Calculated properties

hybrid DFT (HSE06) gives the neutral Al(Sn) defect in La9AlSn2 (P4/mmm, no. 123) (24-atom host supercell, chemical potentials taken from the elemental phases) (remark: doubtful: it includes the strain energy of another functional's geometry) a formation energy of 1.22 eV.
r2SCAN+rVV10 predicts that the neutral V(Pt) defect (site 1 of 4) in Pt2Cu3 (Pm, no. 6) (in the copper-rich limit, using a cell of 30 atoms) has a formation energy of 1.35 eV.
PET-OMat-S+D3(BJ) (machine-learned potential) gives a neutral Bi vacancy in ScBiO3 (R-3) (30-atom cell, from the pure elements) a formation energy of 4.38 eV.
DFT-PBEsol predicts that a neutral Pd-on-Ag antisite in CaPd2Ag4 (I4/mmm) (28-atom cell, from the pure elements) has a formation energy of -0.23 eV.
r2SCAN+rVV10 gives the neutral V(Rh) defect in PdRh2S4 (I41/amd, no. 141) (28-atom host supercell, chemical potentials taken from the elemental phases) a formation energy of 3.06 eV.
AM05 predicts that a neutral Zr vacancy (next to 4 N and 2 O) in Zr5N5O2 (C2/m) (36-atom cell, from the pure elements) (remark: doubtful: it includes the strain energy of another functional's geometry) has a formation energy of 7.23 eV.
PET-OMat-S (machine-learned potential) predicts that the neutral Mg(Cu) defect (next to 2 Cu and 8 Zn) in MgCu3Zn9 (P-1, no. 2) (26-atom host supercell, chemical potentials taken from the elemental phases) has a formation energy of 0.66 eV.
hybrid DFT (HSE06) gives a neutral Sc-on-Al antisite in ScFeAl2 (P4/mmm) (32-atom cell, from the pure elements) (remark: doubtful: it includes the strain energy of another functional's geometry) a formation energy of -0.40 eV.
DFT (r2SCAN) predicts that a neutral Na vacancy (site 2 of 2) in Na2ZnO2 (P21/c) (40-atom cell, from the pure elements) has a formation energy of 3.17 eV.
DFT-PBEsol gives a neutral Al vacancy (next to 6 Al, 2 Ru and 4 W) in W2RuCuAl4 (Pmm2) (32-atom cell, from the pure elements) a formation energy of 2.50 eV.
DFT-PBEsol predicts that a neutral Os vacancy in OsSi (Pm-3m) (32-atom cell, Si-rich) has a formation energy of 1.07 eV.
r2SCAN+D3(BJ) gives the neutral V(Rb) defect in RbCuCl3 (rubidium copper trichloride) (C2/c, no. 15) (40-atom host supercell, chemical potentials taken from the elemental phases) a formation energy of 5.39 eV.
DFT (LDA) gives the neutral V(Cu) defect (next to 3 Ca and 6 In) in CaCuIn (P31m, no. 157) (27-atom host supercell, chemical potentials taken from the elemental phases) (remark: doubtful: it includes the strain energy of another functional's geometry) a formation energy of 0.44 eV.
hybrid DFT (HSE06) gives the neutral Zn(Au) defect (site 1 of 3) in Sr2Au4Zn3Ga (P-4m2, no. 115) (30-atom host supercell, chemical potentials taken from the elemental phases) (remark: doubtful: it includes the strain energy of another functional's geometry) a formation energy of 0.65 eV.
hybrid DFT (HSE06) predicts that the neutral V(O) defect (1-fold site) in beta-ferrous sulfate (48-atom host supercell, chemical potentials taken from the elemental phases) (remark: doubtful: it includes the strain energy of another functional's geometry) has a formation energy of 2.98 eV.
r2SCAN+SOC predicts that the neutral V(Hf) defect in HfNbRh6 (P4/mmm, no. 123) (32-atom host supercell, chemical potentials taken from the elemental phases) (remark: doubtful: it includes the strain energy of another functional's geometry) has a formation energy of 5.57 eV.